Calculated properties

Calculations on orthorhombic Sc2InN3 (No. 71) with PET-OMAD-S (machine-learned potential) yield a volume of 11.6 Å³ per atom.

With PBE, we obtain for orthorhombic aluminium oxide(100) (No. 60) (10.6 Å film) a mean distance to the nearest neighbour of 1.849 Å, a distance between the film's outermost nuclei of 9.126 Å and a shortest distance between two atoms of 1.781 Å.